DFT results

According to transition-state theory on HSE06-D3(BJ)//r2SCAN+rVV10, the etch step (*Ge)GeHCl2 → *GeH + GeCl2(g) (GeCl2 leaving) on Ge(111), with one H on each top Ge atom (1.25 nm² cell) (remark: r2SCAN+rVV10 missed its lab check on barriers) has a log₁₀ k at 25 °C (barrier crossing, k in s⁻¹) of -15.7, a log₁₀ k at 250 °C (barrier crossing, k in s⁻¹) of -3.4 and a log₁₀ k at 600 °C (barrier crossing, k in s⁻¹) of 3.1. According to transition-state theory on rev-vdW-DF2//r2SCAN+rVV10, the reaction O-H* + O-Cu(dmap)* → (O)2Cu* + Hdmap (later ligand exchange; following O-H* + Cu(dmap)2 → O-Cu(dmap)* + Hdmap; the grafted Cu is bonded to one O of the surface; dmap = 1-dimethylamino-2-propoxo) on amorphous SiO2 with 4.1 OH per nm² (1.45 nm² cell) (remark: r2SCAN+rVV10 missed its lab check on barriers; may be largely strain; one patch of a glass that a learned potential made; the products lie above the transition state; this method's largest rise lies between other states) has a log10(k/s⁻¹) from the start of the reaction path at 100 °C of 11.6, a log10(k/s⁻¹) from the start of the reaction path at 200 °C of 11.9, a log10(k/s⁻¹) from the start of the reaction path at 300 °C of 12.1 and a log10(k/s⁻¹) from the start of the reaction path at 400 °C of 12.2. At the transition-state theory on ωB97M-V//r2SCAN+rVV10 level, the ligand transfer F* + HCOOH → HCOO* + HF, which hands HCOO to a top Hf atom (originally bonded to 6 F) on HfF₄(100) (1.52 nm² cell) (remark: r2SCAN+rVV10 missed its lab check on barriers; the products lie above the transition state) shows a log10(k/s⁻¹) from the adsorbed state at 150 °C of -1.5, a log10(k/s⁻¹) from the adsorbed state at 250 °C of 1.2 and a log10(k/s⁻¹) from the adsorbed state at 350 °C of 3.0. According to transition-state theory on r2SCAN+rVV10, the reaction B-N-H* + BCl3 → B-N-BCl2* + HCl (next cycle's ligand exchange; following N-H* + BCl3 → N-BCl2* + HCl and then N-BCl2* + NH3 → N-BCl(NH2)* + HCl and then N-BCl(NH2)* + NH3 → N-B(NH2)2* + HCl; the grafted B is bonded to one NH of the surface) on NH₂/NH-terminated β-Si₃N₄(0001) (6.0 and 6.0 nm⁻², respectively) (1.50 nm² cell) (remark: this method missed its lab check on barriers; the products lie above the transition state) has a log10(k/s⁻¹) from the adsorbed state at 100 °C of 9.9, a log10(k/s⁻¹) from the adsorbed state at 200 °C of 10.5, a log10(k/s⁻¹) from the adsorbed state at 300 °C of 10.9 and a log10(k/s⁻¹) from the adsorbed state at 400 °C of 11.2.